Calculated properties

crystal & case & functional & remark & result \\
\hline
amorphous In-Ga-Zn oxide (In:Ga:Zn = 5:1:6) & O atom (bonded to 2 In, 1 Ga and 1 Zn at 1.93 to 2.20 Å), defect-free, quenched sample 1 & LAK on r²SCAN geometries & such values missed their lab check; a learned potential made the glass & oxygen-17 quadrupolar coupling C_Q 1.70 MHz \\
a-InGaZnO$_4$ at a low density of 5.53 g/cm³ & O atom (bonded to 1 Ga and 3 Zn at 1.90 to 2.08 Å), defect-free, melt-quenched sample 3 & r²SCAN with semicore states & such values missed their lab check; a learned potential made the glass & oxygen-17 quadrupolar coupling C_Q 1.68 MHz \\
amorphous Ga2O3 & O atom (bonded to 3 Ga; 2.68 Å from the defect) at interstitial H (charge -1; as a hydroxyl; nearest metals Ga at 2.5 Å, Ga at 2.5 Å, Ga at 2.6 Å, Ga at 2.7 Å and Ga at 2.7 Å) & HSE06 on r²SCAN geometries & such values missed their lab check; a learned potential made the glass; metals trap two of the electrons, and in HSE06 such forms are almost never as stable as charge +1; includes a lasting rearrangement of the glass & oxygen-17 quadrupolar coupling C_Q 5.57 MHz \\
amorphous oxide of In and Zn in the atomic ratio 5:1 & O atom (bonded to 3 In; 2.40 Å from the defect) at interstitial H (charge -1; as a hydroxyl; nearest metals Zn at 2.1 Å, In at 2.5 Å, In at 2.5 Å, In at 2.6 Å and In at 3.2 Å) & HSE06 on r²SCAN geometries & such values missed their lab check; a learned potential made the glass; it may ionize in a larger cell; metals trap two of the electrons, and in HSE06 such forms are almost never as stable as charge +1 & oxygen-17 quadrupolar coupling C_Q 6.07 MHz \\
amorphous In-Zn oxide (In:Zn = 1:3) & O atom (bonded to 3 In and 1 Zn; 3.44 Å from the defect) at an O vacancy holding one H (charge -1; as H on metal; the missing O was bonded to 3 In and 1 Zn; nearest metals In at 1.7 Å, Zn at 2.0 Å, Zn at 2.2 Å, Zn at 2.7 Å and Zn at 3.0 Å) & HSE06 on r²SCAN geometries & such values missed their lab check; a learned potential made the glass; it may ionize in a larger cell; metals trap two of the electrons, and in HSE06 such forms are almost never as stable as charge +1 & oxygen-17 quadrupolar coupling C_Q -1.94 MHz \\
amorphous oxide of Ga and Zn in the atomic ratio 1:5 & O atom (bonded to 1 Ga and 2 Zn; 2.57 Å from the defect) at interstitial H (charge +1; as a hydroxyl; nearest metals Zn at 2.6 Å, Zn at 2.7 Å, Zn at 2.8 Å, Zn at 3.0 Å and Zn at 3.0 Å) & HSE06 on r²SCAN geometries & such values missed their lab check; a learned potential made the glass; includes a lasting rearrangement of the glass & oxygen-17 quadrupolar coupling C_Q 4.21 MHz \\
amorphous multicomponent oxide with In, Ga and Zn cations in a mole ratio of 1:1:4 & O atom (bonded to 2 In, 1 Ga and 1 Zn at 1.91 to 2.20 Å), defect-free, melt-quenched sample 3 & r2SCAN & such values missed their lab check; a learned potential made the glass & oxygen-17 quadrupolar coupling C_Q 1.67 MHz; η$_Q$ 0.39 \\
amorphous multicomponent oxide with In, Ga and Zn cations in a mole ratio of 10:1:1 & O atom (bonded to 3 In and 1 Ga at 2.01 to 2.20 Å), defect-free, melt-quenched sample 3 & HSE06 on r²SCAN geometries & such values missed their lab check; a learned potential made the glass & oxygen-17 quadrupolar coupling C_Q -2.11 MHz \\
amorphous multicomponent oxide with In, Ga and Zn cations in a mole ratio of 1:3:2 & O atom (bonded to 3 Ga at 1.80 to 1.93 Å), defect-free, melt-quenched sample 7 & r2SCAN & such values missed their lab check; a learned potential made the glass & oxygen-17 quadrupolar coupling C_Q 4.96 MHz; η$_Q$ 0.39 \\
amorphous oxide of In and Zn in the atomic ratio 1:1 & O atom (bonded to 3 In; 3.55 Å from the defect) at an O vacancy holding two H (charge +2; as one H on metal and a hydroxyl; the missing O was bonded to 4 In; nearest metals In at 2.0 Å, In at 2.1 Å, In at 2.4 Å, In at 2.6 Å and In at 3.5 Å) & HSE06 on r²SCAN geometries & such values missed their lab check; a learned potential made the glass & oxygen-17 quadrupolar coupling C_Q 5.24 MHz \\
amorphous multicomponent oxide with In, Ga and Zn cations in a mole ratio of 1:2:1 & O atom (bonded to 2 In and 1 Ga; 2.89 Å from the defect) at an O vacancy holding one H (charge +1; as H on metal; the missing O was bonded to 1 In, 1 Ga and 1 Zn; nearest metals Ga at 1.7 Å, Zn at 1.9 Å, In at 2.9 Å, Zn at 3.5 Å and Ga at 3.5 Å) & LAK on r²SCAN geometries & such values missed their lab check; a learned potential made the glass; includes a lasting rearrangement of the glass & oxygen-17 quadrupolar coupling C_Q 4.35 MHz \\
amorphous multicomponent oxide with In, Ga and Zn cations in a mole ratio of 1:4:1 & O atom (bonded to 3 Ga and 1 Zn at 1.88 to 2.03 Å), defect-free, melt-quenched sample 1 & r2SCAN & such values missed their lab check; a learned potential made the glass & oxygen-17 quadrupolar coupling C_Q -2.57 MHz; η$_Q$ 0.80 \\
amorphous multicomponent oxide with In, Ga and Zn cations in a mole ratio of 1:1:2 & O atom (bonded to 2 In, 1 Ga and 1 Zn at 1.94 to 2.23 Å), defect-free, melt-quenched sample 2 & r2SCAN & such values missed their lab check; a learned potential made the glass & oxygen-17 quadrupolar coupling C_Q 3.10 MHz; η$_Q$ 0.75 \\
amorphous oxide of In and Ga in the atomic ratio 1:1 & O atom (bonded to 1 In and 2 Ga; 2.07 Å from the defect) at interstitial H (charge -1; as a hydroxyl; nearest metals In at 2.6 Å, In at 2.7 Å, Ga at 2.8 Å, In at 2.8 Å and In at 3.0 Å) & HSE06 on r²SCAN geometries & such values missed their lab check; a learned potential made the glass; the structure isn't a minimum in HSE06; metals trap two of the electrons, and in HSE06 such forms are almost never as stable as charge +1; includes a lasting rearrangement of the glass & oxygen-17 quadrupolar coupling C_Q 5.18 MHz \\
amorphous multicomponent oxide with In, Ga and Zn cations in a mole ratio of 4:2:3 & O atom (bonded to 2 In and 2 Zn at 1.94 to 2.17 Å), defect-free, melt-quenched sample 2 & r2SCAN & such values missed their lab check; a learned potential made the glass & oxygen-17 quadrupolar coupling C_Q 3.66 MHz; η$_Q$ 0.39 \\
amorphous multicomponent oxide with In, Ga and Zn cations in a mole ratio of 2:3:1 & O atom (bonded to 1 In, 1 Ga and 1 Zn at 1.82 to 2.10 Å), defect-free, melt-quenched sample 1 & r²SCAN with semicore states & such values missed their lab check; a learned potential made the glass & oxygen-17 quadrupolar coupling C_Q 3.81 MHz \\
amorphous multicomponent oxide with In, Ga and Zn cations in a mole ratio of 3:1:2 & O atom (bonded to 1 In, 1 Ga and 1 Zn; 3.69 Å from the defect) at an O vacancy (charge +2; the missing O was bonded to 1 In, 2 Ga and 1 Zn; nearest metals Zn at 2.0 Å, In at 2.1 Å, Ga at 2.2 Å, Ga at 2.3 Å and In at 3.7 Å) & HSE06 on r²SCAN geometries & such values missed their lab check; a learned potential made the glass; includes a lasting rearrangement of the glass & oxygen-17 quadrupolar coupling C_Q 4.42 MHz \\
amorphous multicomponent oxide with In, Ga and Zn cations in a mole ratio of 2:2:1 & O atom (bonded to 3 In and 1 Ga at 1.83 to 2.61 Å), defect-free, melt-quenched sample 4 & HSE06 on r²SCAN geometries & such values missed their lab check; a learned potential made the glass; the sign means little, as η is near 1 & oxygen-17 quadrupolar coupling C_Q -2.84 MHz \\
amorphous In-Ga-Zn oxide (In:Ga:Zn = 3:1:1) & O atom (bonded to 1 In, 1 Ga and 1 Zn; to 2 In and 1 Zn without the defect; 3.74 Å from the defect) at an O vacancy holding two H (charge +2; as one H on metal and a hydroxyl; the missing O was bonded to 1 In and 3 Zn; nearest metals In at 2.0 Å, Zn at 2.1 Å, Zn at 2.3 Å, Zn at 2.8 Å and Zn at 3.1 Å) & LAK on r²SCAN geometries & such values missed their lab check; a learned potential made the glass & oxygen-17 quadrupolar coupling C_Q -3.98 MHz \\
amorphous multicomponent oxide with In, Ga and Zn cations in a mole ratio of 2:1:2 & O atom (bonded to 2 In and 1 Ga; 2.89 Å from the defect) at interstitial H (charge +1; as a hydroxyl; nearest metals Zn at 2.4 Å, Zn at 2.5 Å, In at 2.8 Å, Ga at 3.0 Å and In at 3.1 Å) & HSE06 on r²SCAN geometries & such values missed their lab check; a learned potential made the glass & oxygen-17 quadrupolar coupling C_Q 5.52 MHz \\
amorphous oxide of Ga and Zn in the atomic ratio 1:1 & O atom (bonded to 1 Ga and 3 Zn; 3.04 Å from the defect) at interstitial H (charge -1; as H on metal; nearest metals Zn at 1.7 Å, Zn at 1.9 Å, Zn at 2.3 Å, Zn at 2.8 Å and Zn at 3.0 Å) & HSE06 on r²SCAN geometries & such values missed their lab check; a learned potential made the glass; usually not the lowest form at this charge; includes a lasting rearrangement of the glass & oxygen-17 quadrupolar coupling C_Q -2.93 MHz \\
amorphous In2O3 & O atom (bonded to 4 In at 2.18 to 2.26 Å), defect-free, quenched sample 1 & r²SCAN with semicore states & such values missed their lab check; a learned potential made the glass; the sign means little, as η is near 1 & oxygen-17 quadrupolar coupling C_Q 1.75 MHz \\
amorphous oxide of In and Zn in the atomic ratio 1:2 & O atom (bonded to 3 Zn; to 1 In and 3 Zn without the defect; 3.00 Å from the defect) at an O vacancy holding one H (charge -1; as H on metal; the missing O was bonded to 1 In and 2 Zn; nearest metals Zn at 1.8 Å, Zn at 2.0 Å, In at 2.2 Å, In at 3.2 Å and Zn at 3.3 Å) & LAK on r²SCAN geometries & such values missed their lab check; a learned potential made the glass; it may ionize in a larger cell; metals trap two of the electrons, and in HSE06 such forms are almost never as stable as charge +1 & oxygen-17 quadrupolar coupling C_Q 3.74 MHz \\
amorphous oxide of In and Ga in the atomic ratio 1:5 & O atom (neighbours Ga at 1.81 Å (which has 4 O), Ga at 1.97 Å (5 O), In at 2.10 Å (5 O); 2.43 Å from the defect) at interstitial H (charge -1; as H on metal; nearest metals Ga at 1.5 Å, Ga at 2.5 Å, In at 2.5 Å, Ga at 3.0 Å and Ga at 3.2 Å) & LAK on r²SCAN geometries & such values missed their lab check; a learned potential made the glass; usually not the lowest form at this charge; includes a lasting rearrangement of the glass; the sign means little, as η is near 1 & oxygen-17 quadrupolar coupling C_Q 4.47 MHz; η$_Q$ 0.97 \\